DFT results

Q: What does DFT-LDA give for TiV2C2 (R-3m)?
A: The DOS near EF (about ±0.2 eV) is 0.370 states/eV per atom.

Task: estimate the DFT (PBEsol) result for CaY2Au2AgIn3 (Ima2).
Answer: DOS near EF (about ±0.4 eV) 0.463 states/eV per atom and ΔE vs. Amm2 order -4.207 meV atom⁻¹

Task: estimate the DFT (PBEsol) result for monoclinic BiHfZr2N4 (P2/m, monoclinic).
Answer: V/N 13 Å³/atom

Q: What does PBEsol+DMFT give for B11 TiAu (+1% isotropic strain within the (001) plane)?
A: The maximum PM-phase persistent d-shell moment is 0.120 Bohr magnetons, the max. instantaneous d moment is 1.663 Bohr magnetons and the m*/m_band is 1.161.

Task: estimate the PET-OMat-S (machine-learned potential) result for tetragonal CeY2In3 (P4/mmm, tetragonal).
Answer: enthalpy of formation -0.5 eV/atom

Q: What does TM give for trigonal In2Al4P3Sb3 (P3m1, trigonal)?
A: The V/N is 26 Å³/atom.

Q: What does HSE06 hybrid DFT give for monoclinic Pb5H10N2Te2 (C2/c, monoclinic) (under 6 GPa pressure)?
A: The computed bandgap energy is 1.0 eV.

Q: What does DFT (PBEsol) give for monoclinic AgAlGeS4 (C2, monoclinic)?
A: The enthalpy of formation is -0.5 eV/atom.

Task: estimate the DFT-LDA result for cubic IrCu (Pm-3m, cubic).
Answer: V/N 12 Å³/atom

Q: What does DFT (PBEsol) give for monoclinic Co6NiPd (Pm, monoclinic) (ordered Pm structure with 67% unlike-atom pairs)?
A: The enthalpy of formation is 0.0 eV/atom.

Task: estimate the r2SCAN meta-GGA result for tetragonal TiTa7 (P4/mmm, tetragonal).
Answer: unit-cell edge length a 4.675 Å, lattice parameter c 6.582 Å, calculated density 15.17 g cm⁻³ and average distance from each atom to its closest neighbor 2.855 Å

Task: estimate the LAK result for monoclinic Ge2H12B2N2 (P21/c, monoclinic).
Answer: conduction-band effective mass 0.71 mₑ